| formula | space group | theory | result |
|---|---|---|---|
| Pa6UN12 | No. 148 | r2SCAN + spin-orbit coupling | valence-band spin splitting 0.00 meV; valence-band spin-splitting coefficient α 0.00 eV Å; energy separation of the spin-split conduction bands 0.00 meV; SOC-induced spin-splitting parameter α (conduction band) 0.00 eV Å |
| Hf2Ni2GaBi | No. 122 | r2SCAN + spin-orbit coupling | valence-band spin splitting 4 meV; valence-band spin-splitting coefficient α 0.13 eV Å; energy separation of the spin-split conduction bands 6 meV; SOC-induced spin-splitting parameter α (conduction band) 0.18 eV Å |
| Sr2GeS4 | No. 11 | r2SCAN + spin-orbit coupling | valence-band spin splitting 0.00 meV; valence-band spin-splitting coefficient α 0.00 eV Å; energy separation of the spin-split conduction bands 0.00 meV; SOC-induced spin-splitting parameter α (conduction band) 0.00 eV Å |
| C10H10F2N2O4 | No. 4 | r2SCAN + spin-orbit coupling | valence-band spin splitting 1 meV; energy separation of the spin-split conduction bands 0.00 meV |
| Rb2PdI2Cl4 | I4/mmm | r2SCAN + spin-orbit coupling | valence-band spin splitting 0.00 meV; valence-band spin-splitting coefficient α 0.00 eV Å; energy separation of the spin-split conduction bands 0.00 meV; SOC-induced spin-splitting parameter α (conduction band) 0.00 eV Å |
| Sr2GaNbO6 | C2/m | r2SCAN + spin-orbit coupling | valence-band spin splitting 0.00 meV; valence-band spin-splitting coefficient α 0.00 eV Å; split-off gap in the conduction band 0.10 eV; energy separation of the spin-split conduction bands 0.00 meV; SOC-induced spin-splitting parameter α (conduction band) 0.00 eV Å |
| Ca2MgBi2 | No. 72 | r2SCAN + spin-orbit coupling | valence-band spin splitting 0.00 meV; valence-band spin-splitting coefficient α 0.00 eV Å; energy separation of the spin-split conduction bands 0.00 meV; SOC-induced spin-splitting parameter α (conduction band) 0.00 eV Å |
| Li5TaO5 | No. 12 | r2SCAN + spin-orbit coupling | valence-band spin splitting 0.00 meV; valence-band spin-splitting coefficient α 0.00 eV Å; energy separation of the spin-split conduction bands 0.00 meV; SOC-induced spin-splitting parameter α (conduction band) 0.00 eV Å |
| C15H18N2O | No. 2 | r2SCAN + spin-orbit coupling | valence-band spin splitting 0.00 meV; valence-band spin-splitting coefficient α 0.00 eV Å; energy separation of the spin-split conduction bands 0.00 meV; SOC-induced spin-splitting parameter α (conduction band) 0.00 eV Å |
| C9H7Cl2NO | P-1 | r2SCAN + spin-orbit coupling | valence-band spin splitting 0.00 meV; valence-band spin-splitting coefficient α 0.00 eV Å; energy separation of the spin-split conduction bands 0.00 meV; SOC-induced spin-splitting parameter α (conduction band) 0.00 eV Å |
| Na2Lu(CO3)2F | C2/c | r2SCAN + spin-orbit coupling | valence-band spin splitting 0.00 meV; valence-band spin-splitting coefficient α 0.00 eV Å; energy separation of the spin-split conduction bands 0.00 meV; SOC-induced spin-splitting parameter α (conduction band) 0.00 eV Å |
| NaHgAuSe2 | No. 49 | r2SCAN + spin-orbit coupling | valence-band spin splitting 0.00 meV; valence-band spin-splitting coefficient α 0.00 eV Å; energy separation of the spin-split conduction bands 0.00 meV; SOC-induced spin-splitting parameter α (conduction band) 0.00 eV Å |